Simulation summary

galenobismutite (PbBi2S4), wavelength: 193; HSE06 with independent particles; absorption coefficient α at λ = 193 nm from the HSE06 band structure: 145.41 per μm; independent-particle optical dielectric constant from the HSE06 band structure: 11.93
ZnAlON (Pmc2_1), (012) face; r²SCAN (remark: may be polar); surface energy γ: 1.91 J/m²